First-principles data

## NaIrF6 (#166)
LDA results
net spin moment: 0.24 μ_B/atom